Computed values

- ScPdGa in No. 62: isotropic Eliashberg theory in r2SCAN T$_c$ (isotropic Migdal–Eliashberg) 1.5 K